Computed values

At the r2SCAN shifted to the HSE06 gap level, Li2PbO3 in C2/c shows a static refractive index n(0) of 2.14, a high-frequency relative permittivity of 4.56, a refractive index at a wavelength of 589 nm of 2.26, a long-wavelength birefringence of 0.038, a birefringence Δn at 589 nm of 0.043 and a direct absorption edge (α = 1 μm⁻¹) of 2.85 eV. According to r2SCAN+U shifted to the HSE06 gap, Sr2CoO4 in Cmce has a static refractive index n(0) of 2.59, a high-frequency relative permittivity of 6.70, a refractive index at a wavelength of 589 nm of 4.14, a long-wavelength birefringence of 0.246, a birefringence Δn at 589 nm of 1.925 and a direct absorption edge (α = 1 μm⁻¹) of 1.96 eV. At the r2SCAN shifted to the HSE06 gap level, Na6(PO4)2·H2O in C2/c shows a static refractive index n(0) of 1.52, a high-frequency relative permittivity of 2.31, a refractive index at a wavelength of 589 nm of 1.53, a long-wavelength birefringence of 0.020, a birefringence Δn at 589 nm of 0.020 and a Vd of 75. Experimentally, Na6(PO4)2(H2O)1 (phase not stated) has a refractive index of 1.499 (at 589 nm, in the basal plane). According to r2SCAN+rVV10 shifted to the HSE06 gap, W2MoTe2S4 in P-6m2 has a static refractive index n(0) of 3.69, a high-frequency relative permittivity of 13.6, a refractive index at a wavelength of 589 nm of 4.22, a long-wavelength birefringence of 0.906, a birefringence Δn at 589 nm of 1.128 and a direct absorption edge (α = 1 μm⁻¹) of 1.20 eV. At the r2SCAN shifted to the HSE06 gap level, Ra2CaCu2HgO6 in P4/mmm shows a static refractive index n(0) of 2.31, a high-frequency relative permittivity of 5.34, a refractive index at a wavelength of 589 nm of 2.70, a long-wavelength birefringence of 0.280, a birefringence Δn at 589 nm of 0.720 and a direct absorption edge (α = 1 μm⁻¹) of 2.57 eV. At the r2SCAN+rVV10 shifted to the HSE06 gap level, TlSrScBr6 in P-31c shows a static refractive index n(0) of 1.88, a high-frequency relative permittivity of 3.54, a refractive index at a wavelength of 589 nm of 1.94, a long-wavelength birefringence of 0.017, a birefringence Δn at 589 nm of 0.016 and a Vd of 20. At the r2SCAN shifted to the HSE06 gap level, CsRbAu2 in Amm2 shows a static refractive index n(0) of 3.08, a high-frequency relative permittivity of 9.49, a refractive index at a wavelength of 589 nm of 2.79, a long-wavelength birefringence of 1.062, a birefringence Δn at 589 nm of 0.750 and a direct absorption edge (α = 1 μm⁻¹) of 0.38 eV. According to r2SCAN+rVV10 shifted to the HSE06 gap, PdO2 in P63mc has a static refractive index n(0) of 2.95, a high-frequency relative permittivity of 8.69, a refractive index at a wavelength of 589 nm of 3.24, a long-wavelength birefringence of 0.674, a birefringence Δn at 589 nm of 0.768 and a Vd of 7.9. At the r2SCAN shifted to the HSE06 gap level, Al2HfO5 in Cmcm shows a static refractive index n(0) of 1.80, a high-frequency relative permittivity of 3.25, a refractive index at a wavelength of 589 nm of 1.82, a long-wavelength birefringence of 0.033, a birefringence Δn at 589 nm of 0.035 and a Vd of 60. According to r2SCAN+rVV10 shifted to the HSE06 gap, K2AuCl4 in P4/mmm has a static refractive index n(0) of 1.93, a high-frequency relative permittivity of 3.71, a long-wavelength birefringence of 0.447, a birefringence Δn at 589 nm of 1.325, a direct absorption edge (α = 1 μm⁻¹) of 1.79 eV and a computed E_onset − Eg of 0.05 eV. According to r2SCAN shifted to the HSE06 gap, Li3RuH7 in P42/mnm has a static refractive index n(0) of 1.99, a high-frequency relative permittivity of 3.96, a refractive index at a wavelength of 589 nm of 2.04, a long-wavelength birefringence of 0.064, a birefringence Δn at 589 nm of 0.067 and a Vd of 28. At the r2SCAN+U shifted to the HSE06 gap level, cubic perovskite RbMnCl3 shows a static refractive index n(0) of 1.74, a high-frequency relative permittivity of 3.04, a refractive index at a wavelength of 589 nm of 1.77, a Vd of 37, a direct absorption edge (α = 1 μm⁻¹) of 5.59 eV and a computed E_onset − Eg of 0.23 eV. Measurements on RbMnCl3 (hexagonal, P63/mmc) find a refractive index of 1.696 (at 546.1 nm, in the basal plane). According to r2SCAN+U shifted to the HSE06 gap, MgCoTi(PO4)3 in R3c has a static refractive index n(0) of 1.83, a high-frequency relative permittivity of 3.36, a refractive index at a wavelength of 589 nm of 1.91, a long-wavelength birefringence of 0.013, a birefringence Δn at 589 nm of 0.028 and a Vd of 11. At the r2SCAN+rVV10 shifted to the HSE06 gap level, RbScTe2 in P63/mmc shows a static refractive index n(0) of 2.61, a high-frequency relative permittivity of 6.81, a refractive index at a wavelength of 589 nm of 3.12, a long-wavelength birefringence of 0.219, a birefringence Δn at 589 nm of 0.559 and a direct absorption edge (α = 1 μm⁻¹) of 2.28 eV. According to r2SCAN+rVV10 shifted to the HSE06 gap, C13H13Br3O3 in P-1 has a static refractive index n(0) of 1.71, a high-frequency relative permittivity of 2.92, a refractive index at a wavelength of 589 nm of 1.73, a long-wavelength birefringence of 0.059, a birefringence Δn at 589 nm of 0.063 and a Vd of 44. At the r2SCAN+U shifted to the HSE06 gap level, Sr2NiF8 in C2/m shows a static refractive index n(0) of 1.61, a high-frequency relative permittivity of 2.60, a refractive index at a wavelength of 589 nm of 1.65, a long-wavelength birefringence of 0.082, a birefringence Δn at 589 nm of 0.102 and a Vd of 20. At the r2SCAN+rVV10 shifted to the HSE06 gap level, C8H8BrNO in P-1 shows a static refractive index n(0) of 1.81, a high-frequency relative permittivity of 3.28, a refractive index at a wavelength of 589 nm of 1.87, a long-wavelength birefringence of 0.495, a birefringence Δn at 589 nm of 0.585 and a Vd of 17. According to r2SCAN shifted to the HSE06 gap, Al10Si2O19 in Cmc21 has a static refractive index n(0) of 1.61, a high-frequency relative permittivity of 2.60, a refractive index at a wavelength of 589 nm of 1.62, a long-wavelength birefringence of 0.006, a birefringence Δn at 589 nm of 0.006 and a Vd of 77. According to r2SCAN+rVV10 shifted to the HSE06 gap, K6Br5F in C2/m has a static refractive index n(0) of 1.60, a high-frequency relative permittivity of 2.55, a refractive index at a wavelength of 589 nm of 1.62, a long-wavelength birefringence of 0.001, a birefringence Δn at 589 nm of 0.001 and a Vd of 40. At the r2SCAN+U shifted to the HSE06 gap level, Fe2V3O8 in Cmc21 shows a static refractive index n(0) of 2.56, a high-frequency relative permittivity of 6.53, a refractive index at a wavelength of 589 nm of 2.81, a long-wavelength birefringence of 0.552, a birefringence Δn at 589 nm of 0.825 and a direct absorption edge (α = 1 μm⁻¹) of 1.73 eV. At the r2SCAN+rVV10 shifted to the HSE06 gap level, Cs2CuSbBr6 in Fm-3m shows a static refractive index n(0) of 2.46, a high-frequency relative permittivity of 6.04, a refractive index at a wavelength of 589 nm of 3.04, a direct absorption edge (α = 1 μm⁻¹) of 2.40 eV, a computed E_onset − Eg of 1.26 eV and a direct absorption edge (α = 10 μm⁻¹) of 2.40 eV. At the r2SCAN shifted to the HSE06 gap level, LiAgZn2F8 in Cmmm shows a static refractive index n(0) of 1.77, a high-frequency relative permittivity of 3.12, a refractive index at a wavelength of 589 nm of 1.90, a long-wavelength birefringence of 0.471, a birefringence Δn at 589 nm of 0.667 and a direct absorption edge (α = 1 μm⁻¹) of 2.31 eV. According to r2SCAN+rVV10 shifted to the HSE06 gap, SrCeAg2Br8 in P-1 has a static refractive index n(0) of 2.07, a high-frequency relative permittivity of 4.29, a refractive index at a wavelength of 589 nm of 2.07, a long-wavelength birefringence of 0.161, a birefringence Δn at 589 nm of 0.380 and a direct absorption edge (α = 1 μm⁻¹) of 1.68 eV. According to r2SCAN shifted to the HSE06 gap, BiAl2BO6 in C2/c has a static refractive index n(0) of 1.91, a high-frequency relative permittivity of 3.66, a refractive index at a wavelength of 589 nm of 1.95, a long-wavelength birefringence of 0.073, a birefringence Δn at 589 nm of 0.074 and a Vd of 32.